{"compound": "Ir2Pt7", "space_group": "P-31m", "method": "MS-PBEl", "mean density of states in a window of roughly ±0.2 eV centred on E_F [states/eV per atom]": 1.569}
{"compound": "Sc2AlCo3", "space_group": "R-3m", "method": "AM05", "mean density of states in a window of roughly ±0.2 eV centred on E_F [states/eV per atom]": 1.185}
{"compound": "Sn3Ge2", "space_group": "Cm", "system": "+2.4% shear strain between [100] and [010]", "method": "PBEsol", "mean density of states in a window of roughly ±0.2 eV centred on E_F [states/eV per atom]": 0.436, "strain energy [meV/atom]": 0.957, "shear stress [GPa]": 0.530}
{"compound": "InHfSc", "space_group": "P4/nmm", "method": "PBEsol", "mean density of states in a window of roughly ±0.2 eV centred on E_F [states/eV per atom]": 0.833}
{"compound": "CoRhAs2", "space_group": "Pmc21", "method": "HSE06", "mean density of states in a window of roughly ±0.2 eV centred on E_F [states/eV per atom]": 0.267, "ΔE relative to P21/m [meV/atom]": -6.71}
{"compound": "CoCr3", "space_group": "Pm-3n", "method": "PBEsol", "mean density of states in a window of roughly ±0.2 eV centred on E_F [states/eV per atom]": 1.359, "degree of spin polarisation around E_F [%]": -13.19, "maximum site-projected spin moment [Bohr magnetons]": 0.727}
{"compound": "AgHg2RhMg4", "space_group": "R-3m", "method": "r2SCAN", "mean density of states in a window of roughly ±0.2 eV centred on E_F [states/eV per atom]": 0.322}
{"compound": "Rh8Ru", "space_group": "I4/mmm", "method": "PBEsol", "mean density of states in a window of roughly ±0.2 eV centred on E_F [states/eV per atom]": 1.098}
{"compound": "Fe2WCSn", "space_group": "P4/mmm", "system": "-2% biaxial strain in the (001) plane", "method": "HSE06", "mean density of states in a window of roughly ±0.2 eV centred on E_F [states/eV per atom]": 0.330, "degree of spin polarisation around E_F [%]": -76.13, "maximum site-projected spin moment [Bohr magnetons]": 2.358}
{"compound": "CuCaO2", "space_group": "Cmmm", "system": "+1.5% [001] uniaxial strain", "method": "LDA", "mean density of states in a window of roughly ±0.2 eV centred on E_F [states/eV per atom]": 0.270}
{"compound": "Al3Co2", "space_group": "P-3m1", "method": "HSE12", "mean density of states in a window of roughly ±0.2 eV centred on E_F [states/eV per atom]": 0.439}
{"compound": "Fe5Si", "space_group": "C2/m", "system": "no spin", "method": "r2SCAN+rVV10", "mean density of states in a window of roughly ±0.2 eV centred on E_F [states/eV per atom]": 1.499}
{"compound": "nickeline (nickel arsenide)", "space_group": "P6_3/mmc", "system": "+2.25% (0001) biaxial strain", "method": "r2SCAN+SOC", "mean density of states in a window of roughly ±0.2 eV centred on E_F [states/eV per atom]": 0.571, "average Fermi velocity [10⁵ m/s]": 5.432}
{"compound": "InAl2B2BiSb4", "space_group": "Imm2", "method": "AM05", "mean density of states in a window of roughly ±0.2 eV centred on E_F [states/eV per atom]": 0.085}
{"compound": "Ni4Al5", "space_group": "I4/mmm", "method": "OFR2", "mean density of states in a window of roughly ±0.2 eV centred on E_F [states/eV per atom]": 0.390}
{"compound": "Dy4SiSe3", "space_group": "I4/mmm", "method": "r2SCAN+SOC", "mean density of states in a window of roughly ±0.2 eV centred on E_F [states/eV per atom]": 1.764, "maximum site-projected spin moment [Bohr magnetons]": 4.561, "highest atom-resolved orbital moment m_L in absolute value [Bohr magnetons]": 1.049}
{"compound": "MoHf3C4", "space_group": "I4/mmm", "method": "TASK", "mean density of states in a window of roughly ±0.2 eV centred on E_F [states/eV per atom]": 0.312}
{"compound": "NbRu4Co3", "space_group": "Cmm2", "system": "at 1.5 GPa", "method": "TASK", "mean density of states in a window of roughly ±0.2 eV centred on E_F [states/eV per atom]": 0.990, "degree of spin polarisation around E_F [%]": -11.91, "maximum site-projected spin moment [Bohr magnetons]": 1.575}
{"compound": "Ru3AlCo3", "space_group": "R3m", "system": "-3.6% uniaxial strain along [0001], other dimensions held", "method": "r2SCAN", "remark": "not the ground state", "mean density of states in a window of roughly ±0.2 eV centred on E_F [states/eV per atom]": 0.864, "degree of spin polarisation around E_F [%]": -25.52, "maximum site-projected spin moment [Bohr magnetons]": 2.047}
{"compound": "Pt2CaAs", "space_group": "I-42d", "method": "HSE06", "mean density of states in a window of roughly ±0.2 eV centred on E_F [states/eV per atom]": 0.238}
{"compound": "NbBaAs2", "space_group": "P6_3/mmc", "method": "PBEsol", "mean density of states in a window of roughly ±0.2 eV centred on E_F [states/eV per atom]": 0.591}
{"compound": "La6InGe2", "space_group": "P-62m", "method": "r2SCAN", "mean density of states in a window of roughly ±0.2 eV centred on E_F [states/eV per atom]": 0.916}
{"compound": "tin selenide", "space_group": "P-6m2", "method": "MS1", "mean density of states in a window of roughly ±0.2 eV centred on E_F [states/eV per atom]": 0.291, "average Fermi velocity [10⁵ m/s]": 6.474}
{"compound": "AlLiCu4", "space_group": "C2/m", "system": "[001] axis strained by +2%, remaining dimensions unchanged", "method": "r2SCAN", "mean density of states in a window of roughly ±0.2 eV centred on E_F [states/eV per atom]": 0.281, "strain energy [meV/atom]": 2.704, "uniaxial stress (tension positive) [GPa]": 3.513}